Simulation summary

MnP-type NiSi(010) / 4 atomic planes of bcc Ta(110) / bcc W(110) junction, stack listed bottom to top, 3:11:12 surface unit cells, maximum strain 0.9%, twist between close-packed rows of successive crystals 7° then 29° by DFT-PBEsol (remark: the same calculation in r2SCAN missed its lab check; an idealized interface; a lower structure may exist) → work of adhesion (between the lower NiSi and the Ta) 4.31 J/m², W_ad of the Ta/upper W interface 5.16 J/m^2
amorphous In-Ga oxide (In:Ga = 1:5), metal with the most spin at an O vacancy holding one H (charge 0; with one electron trapped on metals) by HSE06 on r2SCAN geometries (remark: not checked against measurements; a learned potential made the glass; this method's Ga and In couplings were 30 to 70% too small in two measured radicals; the isotropic part lacks core polarization; such forms are almost never the stable ones; most sites may ionize in a larger cell; some sites aren't minima in HSE06) → isotropic ¹¹⁵In hyperfine coupling (mean over 5 sites where that is In) 4971 MHz, minimum ¹¹⁵In a_iso across the 5 sites where that metal is indium 3005 MHz, ¹¹⁵In isotropic hyperfine parameter a_iso (upper end of the range over 5 sites where that metal is In) 6785 MHz, scatter (1σ) of the isotropic ¹¹⁵In hyperfine coupling (over 5 sites where that is In) 1570 MHz
*CHCHCCHC + *O → *CCHCCHC + *OH on Rh(111) by rev-vdW-DF2 → TS C···H distance (bond cleavage) 1.43 angstrom, forming H-O bond distance at the TS 1.20 angstrom, magnitude of the TS imaginary frequency with the slab atoms held fixed 1491 1/cm, Bader charge on the adsorbate in the transition state (net) -1.24 e, ΔE_ZPE‡ for the forward reaction -0.15 eV
[TaOF(OH)4]²⁻ dissolved in water, S = 0 state in an octahedral environment by ωB97M-V/SMD//B3LYP-D4 with no outer waters → WBI of the Ta-F bond 0.39, Wiberg index of the tantalum–oxo bond 1.57, WBI(Ta–OH) 0.65
hydroxylated α-Al2O3(0001) (15.3 bridging OH/nm²), Ru atom (in C8H8O2Ru; bonded to 6 C, and to O of the surface) of the adsorbed product of the step Ru(chd)(CO)3 → Ru(chd)(CO)2* + CO (chd = 1,3-cyclohexadiene), surface coverage 0.73 nm⁻² by r2SCAN ΔSCF on r2SCAN+rVV10 geometries (remark: its lab check passed, but had no case like this; its calibration, in a metal, may not carry over; the product may have lower forms; less sure for a transition metal in a compound) → Ru 3d5/2 BE (vs. E_vac of the adsorbate-free surface, one-point calibration to experiment) 285.50 eV
gaseous SeF2⁺, doublet, cation of: selenium difluoride by ωB97X-D3(BJ) → harmonic vibrational wavenumber (mode 1 of 3, in increasing order) 306 1/cm, harmonic vibrational wavenumber (mode 2 of 3, in increasing order) 831 1/cm, harmonic vibrational wavenumber (mode 3 of 3, in increasing order) 848 1/cm
slab model of the orthorhombic Pca21 Hf0.5Zr0.5O2 (111) surface (free-standing, 5 cation layers), P ∥ c, alt. Hf/Zr planes, O swapped for 2 Cl on both sides, 1× per side per 45 Å² by r2SCAN on r2SCAN+rVV10 geometries (remark: not checked against measurements) → parent bulk phase energy with the monoclinic (P21/c) bulk set to zero 54.6 meV per cation
ZrO2 in the polar orthorhombic Pca2_1 structure with Ce replacing 6.25% of the cations, the dopants filling adjacent (001) cation planes of the polar phase in turn, no external stress, supercell composition Zr30Ce2O64 by DFT-HSE06 → direction-averaged clamped-strain static permittivity 26.3, ε_a at fixed strain (static, long axis) 21.8, static dielectric constant along b at fixed strain 27.9, ε_c at fixed strain (static, polar axis) 29.2
TaCl3 adsorbed on Al-terminated Al3Ta(110) by rev-vdW-DF2 → shortest bond between an Ta atom of the adsorbate and an Ta atom of the surface 2.65 angstrom, shortest Ta-Al distance (adsorbate Ta, surface Al) 2.76 angstrom, shortest Cl-Al distance (adsorbate Cl, surface Al) 2.36 angstrom, length of the longest Ta-Cl bond within the adsorbed species 2.60 angstrom
a-In–Ga–Zn–O with cation ratio In:Ga:Zn = 2:1:1, In atom (neighbours O at 2.04, 2.13, 2.22, 2.25 and 2.34 Å; nearest metal Zn at 3.11 Å; 4.52 Å from the defect) at an O vacancy (charge +1; the missing O was bonded to 2 In and 2 Zn; nearest metals Zn at 1.8 Å, Zn at 1.9 Å, In at 2.0 Å, In at 2.4 Å and Ga at 3.7 Å) by HSE06 on r2SCAN geometries (remark: not checked against measurements; a learned potential made the glass; it may ionize in a larger cell; this method's Ga and In couplings were 30 to 70% too small in two measured radicals; the isotropic part lacks core polarization; this form is never the stable one in HSE06) → A_iso(¹¹⁵In) 327 MHz, smallest-magnitude eigenvalue of the In-115 hyperfine matrix 321 MHz, second-strongest principal hyperfine coupling to the indium-115 nucleus 321 MHz, largest-magnitude principal value of the ¹¹⁵In hyperfine tensor 339 MHz
silicon [#227], (111) cleavage through a layer of interstitial H, H coverage 3.9 atoms nm⁻² or 1 per 2 primitive 1×1 cells, no net cell charge, cleavage through a 2.36 Å interlayer gap by DFT-r2SCAN → unrelaxed E_sep (opening δ = 0.25 Å) 0.170 J/m^2, unrelaxed E_sep (opening δ = 0.45 Å) 0.405 J/m^2, unrelaxed E_sep (opening δ = 0.65 Å) 0.658 J/m^2, unrelaxed E_sep (opening δ = 0.9 Å) 0.946 J/m^2, unrelaxed E_sep (opening δ = 1.4 Å) 1.390 J/m^2, unrelaxed E_sep (opening δ = 2.2 Å) 1.701 J/m^2
3C-silicon carbide, carbon-site lanthanum by DFT-HSE06 (remark: a charge may not be stable; not checked against measurements) → highest stable charge state 5 e
CH3C(C)CH2* on W(110) by RPBE//rev-vdW-DF2 (remark: the same calculation in rev-vdW-DF2 missed its lab check) → E_form using CH4 gas and H2 gas as references 3.46 eV
gaseous SiMe(OEt)3⁺, doublet, cation of: triethoxy(methyl)silane by ωB97X-D3(BJ) → lowest Hirshfeld spin population on one ethoxo ligand 0.00, highest Hirshfeld spin population on one ethoxo ligand 0.89
amorphous In-Zn mixed oxide with a molar In-to-Zn ratio of 1:1, O atom (of a hydroxyl; neighbours Zn at 2.04 Å (which has 4 O), Zn at 2.05 Å (4 O), In at 2.24 Å (6 O); H at 0.970 Å; 0.97 Å from the defect) at interstitial H (charge +1; as a hydroxyl; nearest metals Zn at 2.5 Å, Zn at 2.5 Å, In at 2.8 Å, In at 2.9 Å and In at 3.1 Å), smeared by 1 eV, energy axis anchored to the peak position measured for ZnO by LAK with a full core hole on r2SCAN geometries (remark: such values missed their lab check; a learned potential made the glass) → O K-edge absorption threshold (taken at a cross-section of 0.25 Mb) 533.48 eV, E_centroid (O K-edge XAS, 528–548 eV) 539.33 eV, O K-edge NEXAFS peak position (1st of 3) 536.1 eV, E_peak (O K-edge XAS, 2nd of 3 peaks) 538.3 eV, photon energy at the 3rd of 3 O K-edge absorption maxima 545.2 eV
SiHBrI⁻ formation by electron attachment to gas-phase SiHClBrI with loss of a neutral chlorine atom by PBE0-D3(BJ)//ωB97X-D3(BJ) (remark: not checked against measurements) → thermodynamic energy threshold E_thr at 0 K 1.87 eV
ZnMe2 adsorbed on hydroxylated bixbyite In2O3(111), with 3.4 bridging OH per nm², adsorbed as the whole molecule, 0.56 per square nanometre by rev-vdW-DF2//r2SCAN+rVV10 (remark: not checked against measurements; at best metastable, as a reacted form is lower in r2SCAN+rVV10) → adsorption energy (negative if bound) -0.70 eV
gaseous MoCl(OH)⁻, sextet, anion of: chloro(hydroxo)molybdenum by B2GP-PLYP-D3(BJ)//ωB97X-D3(BJ) → relative electronic energy of the quartet state (sextet = 0) 0.37 eV
rutile titanium dioxide [#136], oxygen-site fluorine, charge 0, spin 1/2, about Cs symmetry, nucleus: O with 3 Ti at 1.90 to 2.04 Å, 2.04 Å from the atom with the most spin by r2SCAN on HSE06 geometries → Voronoi spin population of the atom 0.009 electrons
gaseous RhCp(CO)(PF3)⁺, doublet, cation of: carbonyl(cyclopentadienyl)(trifluorophosphine)rhodium by ωB97X-D3(BJ) → Hirshfeld charge of the rhodium atom 0.32 e, Hirshfeld charge of the cyclopentadienyl ligand 0.34 e, carbonyl ligand Hirshfeld charge q(CO) 0.12 e, net charge on the trifluorophosphine ligand from Hirshfeld population analysis 0.22 e, Hirshfeld spin on Rh 0.59, Hirshfeld ρ_spin(Cp) 0.30
gas-phase reaction BH2N(CH3)2 → BH2NCH3 + CH3 by a collision-limit estimate on r2SCAN-D4//PBE0-D3(BJ) with Lindemann falloff (remark: not checked against measurements) → upper bound on the rate constant as log10(k/s⁻¹), 300 °C, 100 Pa N2 -9.7
the aqueous equilibrium [Fe(H2O)6]³⁺ + C2H6O7P2²⁻ ⇌ [Fe(C2H6O7P2)(H2O)5]⁺ + H2O, ligand, in any protonation state: 1-hydroxyethane-1,1-diphosphonate by r2SCAN-D4/SMD//B3LYP-D4 with 12 explicit outer waters (remark: the same calculation in ωB97M-V/SMD missed its lab check; the method's mean absolute error on like measurements is 1.9 log units) → log₁₀ K_bind (25 °C) 8.3
gaseous MoCl(CO)3, name: tricarbonylchloromolybdenum by ωB97M-V//ωB97X-D3(BJ) → ground-state spin multiplicity (2S + 1) 2
first transition state in the aqueous cleavage of the Si-O bond of Si(OH)3-OSn(OH)3 (a cluster model of a silicate of Sn) by HF with H3O⁺, 3 further explicit waters, etchant at 1 mol/L, its parts already together, associative path; at this point: Si-F forms and H transfer by ωB97M-V/SMD//B3LYP-D4 → Wiberg bond order between the central Si and the leaving O 0.74, IAO atomic charge at the Si centre 1.89 e, leaving O atom charge (IAO) -1.03 e, Wiberg bond index of the forming Si–F bond 0.28
ZnTe [F-43m], slip by 1/6[11-2] on (111), in the glide set, under 3% compressive strain along the plane's normal, counting the work against that constant stress by DFT-r2SCAN → Burgers vector magnitude of the slip 2.496 angstrom
TiCl2* + H* -> TiCl* + HCl* step on the Si-terminated C54-TiSi2(111) slab by rev-vdW-DF2 (remark: this method missed its lab check) → ΔE‡ from the separately adsorbed reactants 1.45 eV
gas-phase dissociation YI2(OH)⁺ (rearranged) → YI2⁺ + OH by ωB97M-V//ωB97X-D3(BJ) (remark: not checked against measurements) → dissociation energy D_0 3.44 eV
the aqueous oxidation of the Si-Ge bond of Si(GeH3)(OH)2-GeH3 (a cluster model of SiGe) by H2O2, 3 further explicit waters, etchant at 1 mol/L, multistep oxidation by ωB97M-V/C-PCM//B3LYP-D4 (remark: this method missed its lab check) → reactant-complex free energy at 25 °C, referenced to the free reactants 18.2 kJ mol⁻¹, G(TS1) − G(separated reactants) for Si–O bond formation with H transfer at 25 °C 67.5 kJ mol⁻¹, ΔG(INT) vs. separated reactants (adduct, 25 °C) 73.0 kJ mol⁻¹, Gibbs energy of the second transition state relative to the separated reactants (Ge-O forms, Si-Ge breaks, O-O breaks and 2 H transfers, 25 °C) 99.9 kJ/mol, ΔG(separated reactants → product complex) at 25 °C -453.1 kJ mol⁻¹
reaction SiHI2(a) → SiI2(a) + H(a) on δ-Ni2Si(100), Ni termination, b < a < c axis convention by harmonic transition-state theory on RPBE//rev-vdW-DF2 (remark: a bond is so stretched that an adsorbate may be little more than its pieces) → log10 of the site-normalized backward rate constant in s⁻¹ at unit coverages, 300 °C 11.7
gas-phase ion-pair formation e⁻ + PbMe2 → PbMe⁺ + CH3⁻ + e⁻ by r2SCAN-D4//ωB97X-D3(BJ) (remark: not checked against measurements) → thermodynamic energy threshold E_thr at 0 K 8.67 eV
isolated Ar⁰–Ca⁰ atom pair, most stable electronic state found, E = 0 for the dissociated atoms by scalar-relativistic LDA (remark: not checked against measurements) → interatomic potential at 0.5 Å 828.0 eV, interatomic potential at 0.6 Å 505.1 eV, interatomic potential at 0.7 Å 328.3 eV, interatomic potential at 0.8 Å 210.8 eV, interatomic potential at 0.9 Å 134.8 eV, interatomic potential at 1 Å 89.64 eV
alpha-quartz silica [#154], missing oxygen atom neighboring oxygen-site sulfur, total magnetization (μB): 0 for q = 0, 1 for q = -1 by DD-r2SCAN (remark: the same atoms are lower as another defect; the carrier changes its orbital on the way; from an extrapolated curve; such barriers missed their lab check, and real ones can be far lower) → classical electron capture barrier at charge 0 from the configuration coordinate diagram 0.04 eV